TlAlTe2 in I4/mcm; r2SCAN+rVV10; shear modulus 17 GPa; Young's modulus 43 GPa
TlHPO3 in P2_1/c, #14; r2SCAN+rVV10; shear modulus 12 GPa; Young's modulus 30 GPa
Mg2GaSbO6 in R3, #146; r2SCAN meta-GGA; shear modulus 97 GPa; Young's modulus 247 GPa
Lu3NiRhIn4 in P-6, #174; r2SCAN+rVV10; shear modulus 44 GPa; Young's modulus 115 GPa
ThRhSi3 in I4mm, #107; r2SCAN meta-GGA; shear modulus 67 GPa; Young's modulus 172 GPa
Ga2SeS in P-6m2; r2SCAN+rVV10; shear modulus 21 GPa; Young's modulus 52 GPa
SrRhF6 in P-1, #2; r2SCAN meta-GGA; shear modulus 28 GPa; Young's modulus 71 GPa
hexagonal InGaO3 in P63/mmc; r2SCAN+rVV10; shear modulus 83 GPa; Young's modulus 219 GPa
ordered ZnTe0.5S0.5 in Cm, #8; r2SCAN+rVV10; shear modulus 30 GPa; Young's modulus 77 GPa
zinc pyroarsenate in C2/c, #15; r2SCAN+rVV10; shear modulus 38 GPa; Young's modulus 98 GPa
PrZn2Ga2 in I4/mmm, #139; r2SCAN meta-GGA; shear modulus 53 GPa; Young's modulus 132 GPa
half-Heusler zirconium nickel tin in F-43m, #216; r2SCAN+rVV10; shear modulus 83 GPa; Young's modulus 207 GPa [lab value: shear modulus = 75.1 GPa (half-Heusler, isotropic polycrystal, printed as c44, RUS), Young's modulus = 214 GPa (half-Heusler, polycrystal, PECS sintered, RUS)]
Er2Sc3S6 in C2/m, #12; r2SCAN meta-GGA; shear modulus 57 GPa; Young's modulus 140 GPa
Cs2KMoF6 in Fm-3m, #225; r2SCAN+U; shear modulus 18 GPa; Young's modulus 48 GPa
TaNb4C4 in I4/m, #87; r2SCAN+rVV10; shear modulus 171 GPa; Young's modulus 422 GPa
Zr6CO2 in P-31m; r2SCAN meta-GGA; shear modulus 68 GPa; Young's modulus 180 GPa
δ-NiIn in Pm-3m, #221; r2SCAN meta-GGA; shear modulus 46 GPa; Young's modulus 124 GPa
C15 HfW2 in Fd-3m, #227; r2SCAN meta-GGA; shear modulus 102 GPa; Young's modulus 267 GPa
antiperovskite Sr3SnO in Pm-3m; r2SCAN meta-GGA; shear modulus 40 GPa; Young's modulus 95 GPa
Y3InO6 in Ia-3, #206; r2SCAN meta-GGA; shear modulus 60 GPa; Young's modulus 159 GPa
Pd2AsTe in P-6m2; r2SCAN meta-GGA; shear modulus 21 GPa; Young's modulus 59 GPa
Hf2Ge in I4/mcm, #140; r2SCAN+rVV10; shear modulus 105 GPa; Young's modulus 254 GPa
Rh4GaGe3 in R3, #146; r2SCAN+rVV10; shear modulus 64 GPa; Young's modulus 170 GPa
Ti3Ni4Zn in R-3m, #166; r2SCAN meta-GGA; shear modulus 58 GPa; Young's modulus 155 GPa